| crystal | space group | system | measured | method | remark | result |
|---|---|---|---|---|---|---|
| germanium ditelluride | P4_12_12 | - | - | GGA-PBEsol | - | formation energy 0.09 eV/atom |
| ilmenite-type nickel titanium trioxide | - | Fe substitutional on Ti, 1 out of 8 | - | HSE | not the ground state | calculated gap between the highest occupied and lowest unoccupied levels 1.912 eV; total spin magnetic moment of the cell 18 μ_B; maximum local spin moment 2.432 μ_B |
| zinc-blende gallium monophosphide | - | W substitutional on Ga, 1 out of 16 | GaP (F-43m): band gap = 2.2 eV (p-type) | HSE | doubtful | calculated maximum gap around the Fermi energy 0.631 eV |
| Nb2Co3Sn (10-10) | P6_3/mmc | 4.3 Å thin film | - | HSE | doubtful: it includes the strain energy of another functional's geometry | surface energy 1.40 J/m2 |
| Sr2CoZnO2Se2 | Cm | - | - | HSE | - | calculated maximum gap around the Fermi energy 3.039 eV; calculated gap between the highest occupied and lowest unoccupied levels 3.039 eV; maximum local spin moment 2.421 μ_B |
| Sc4AuGa3 | P4/mmm | - | - | SevenNet-l3i5 (machine-learned potential) | without LO-TO splitting | highest optical phonon frequency at Γ 213 cm-1 |
| CdCu5As2S6Se2 | P1 | middle pair | - | r²SCAN | - | mean density of states in a window of roughly ±0.4 eV centred on EF 0.291 states/eV per atom; pair interaction energy (negative = attractive) -0.073 eV |
| Ti2ZnSb3 | P-4m2 | In substitutional on Zn, 1 out of 4 | - | r²SCAN | - | mean density of states in a window of roughly ±0.4 eV centred on EF 0.595 states/eV per atom |
| Ga2SSe2 | Imm2 | - | - | evGW0@PBEsol | - | calculated maximum gap around the Fermi energy 2.460 eV; calculated gap between the highest occupied and lowest unoccupied levels 2.460 eV |
| inverse Heusler Mn2FeAl | F-43m | - | - | GGA-PBEsol | doubtful | bulk modulus K 175 GPa |
| Cu2MoSe4 | P-42m | - | - | r²SCAN+rVV10 | - | formation energy -0.39 eV/atom |
| Zr2MoSi6 (001) | C222 | 13.4 Å thin film | - | r²SCAN | - | surface energy 1.68 J/m2 |
| pentaniobium trisilicide | Fmmm | Mg substitutional on Si (9-fold site), 1 out of 12 | - | HSE12s | - | mean density of states in a window of roughly ±0.4 eV centred on EF 0.280 states/eV per atom |
| Y2CuAs2 | P63/mmc | (11-20) surface, 4.1 Å film | - | GGA-PBEsol | - | surface energy 1.34 J/m2 |
| Tl6SI4 | P4/mnc | Te substitutional on I, 1 out of 16 | undoped Tl6SI4 (P4/mnc): band gap = 2.04 eV (direct) | CAM-B3LYP | doubtful | calculated maximum gap around the Fermi energy 2.729 eV; calculated gap between the highest occupied and lowest unoccupied levels 2.729 eV |
| GdNbO4 | C2/c | - | - | BEEF-vdW | - | maximum local spin moment 6.759 μ_B |